Calculated properties

Within DFT-r2SCAN, GaAsAl₄N₂P₄ in Cm is found to have a volume of 17.4 Å³ per atom.
Within HSE06+D3(BJ), C₆H₉N₃S₂ in P2₁ (+2.4% equibiaxial strain in (001), other strain components zero) is found to have a calculated band gap of 2.98 eV.